Simulation summary

The band of the bend of CH bonded to two C and two Mo (mixed with the bend of CH bonded to two C and Mo; C-C stretch of CH bonded to two C and Mo; the 3rd highest in wavenumber of 5 such; one mode per cell) at the reacting site after the step C5H5* → C5H4* + H* (earlier: Cp is adsorbed alone) on bare Mo(110) surface (simulation cell of 1.1 nm²) was studied in DFT (PBEsol) (remark: not checked against measurements; the product may have lower forms), where its integrated IR absorption intensity per cell, polarised along the surface normal equals 2.9 km/mol.
Within DD-r2SCAN + one-dimensional multiphonon theory with HSE06 coupling, a substitutional Rh impurity at the Hf site (RhHf) in Hf1 O4 Zr1 (space group Pc) (overall spin moment 1 μB when the defect charge is -2, 0 μB when it is -3, metastable arrangement when it is -2) (remark: depends on where the coupling is taken; such values missed their lab check badly, and real capture can be far faster) is found to have an electron capture cross-section σ_n at 300 K via direct multiphonon emission, defect charge q = -2 before capture of 2.4e-20 cm².
Within HSE06 hybrid DFT, oxygen vacancy (V_O) close to the interface between amorphous HfO2 and amorphous Al2O3 (interface 1, depth 1.9 Å into a-Al2O3, 3 aluminum neighbors) (remark: one site in one model; not converged with the cell's size; a lower structure may be missing; this method missed its lab check) is found to have a thermodynamic transition level ε(+2/0) relative to the valence band maximum of amorphous HfO2 of 3.89 eV, a CTL (+2/0) depth below the a-HfO2 CBM of 1.67 eV, a thermodynamic transition level ε(+2/0) relative to the valence band maximum of amorphous Al2O3 of 3.96 eV and a CTL (+2/0) depth below the a-Al2O3 CBM of 1.47 eV.
An N atom (in C4H12N2Ti; bonded to 2 C and Ti; one of 2 alike) of the adsorbed product of the step O-H* + O-Ti(NMe2)3* → (O)2Ti(NMe2)2* + HNMe2 (earlier: Ti(NMe2)4 binds at O-H and loses NMe2 as HNMe2) on amorphous Ta2O5 with 4.7 OH groups/nm² (coverage = 0.79/nm2) was studied in r2SCAN on r2SCAN+rVV10 geometries (remark: one small patch, and a learned potential made the glass; the surface is metastable, as it has a lower form; the product may have lower forms), where its ground-state partial charge on N from Bader analysis equals -1.24 e, its Bader charge on N in the core-hole state, including the charge of the hole equals -1.19 e, its change in adsorbate Bader electron population from the ground state to the core-hole state (overestimates electron transfer) equals 0.23 and its range (max − min) of N 1s shifts over like atoms in the initial-state approximation equals 0.16 eV.
Within HISS, the complex formed by a substitutional vanadium impurity at the Si site and a vacant C site in 4H-SiC (in the hh configuration (C on h, Si on h), M = 1 μB (q = +2) and 2 μB (q = +1), metastable structure at q = +2) (remark: such barriers missed their lab check, and real ones can be far lower) is found to have an E_b,p (classical, CC diagram, q = +1 before capture) of 0.01 eV and a Marcus barrier for hole capture in charge state +1 of 0.01 eV.
Within transition-state theory with Eckart tunneling on PBE0-D3(BJ)//ωB97X-D3(BJ), the gas-phase conversion of W(OH)Cl4 to W(OH)2Cl3 via protonolysis by H2O with release of HCl (remark: the same calculation in ωB97M-V missed its lab check on rates; strong spin-orbit coupling is left out) is found to have a log₁₀ of the rate coefficient in cm³ molecule⁻¹ s⁻¹ at 100 °C in the high-pressure limit of -14.1, a log₁₀ of the rate coefficient in cm³ molecule⁻¹ s⁻¹ at 200 °C in the high-pressure limit of -14.1, a log₁₀ of the rate coefficient in cm³ molecule⁻¹ s⁻¹ at 300 °C in the high-pressure limit of -14.0 and a log₁₀ of the rate coefficient in cm³ molecule⁻¹ s⁻¹ at 400 °C in the high-pressure limit of -13.9.
Within r2SCAN+rVV10, rutile TiO2 with 1 Mg for Ti and 1 O vacancy in 8 formula units (lowest arrangement found, (101) film clamped to the lattice of RuO2, space group P1) (remark: not checked against measurements; for one orientation of the dopants; the film keeps a shear from its dopants' order) is found to have a basal-parameter misfit strain imposed on the film plane (+ tensile, − compressive) of -2.88 % and an in-plane strain ε_∥ applied via c (> 0 for tension) of 4.16 %.
Within r2SCAN meta-GGA, a substitutional Sn impurity at the B site (SnB) in B2 Zr1 (space group P6/mmm) (chemical potentials bounded by the elemental phases or spontaneous vacancy formation, competing compounds not considered) (remark: not checked against measurements; may not be converged with the cell's size) is found to have a dissolution energy of Sn from bulk Sn (Zr-rich) of 5.28 eV and a dissolution energy of Sn from bulk Sn (B-rich) of 6.88 eV.